| crystal | symmetry | theory | magnetization M [Bohr magnetons per atom] |
|---|---|---|---|
| FeNi5 | P-62m | HSE06 hybrid DFT | 1.30 |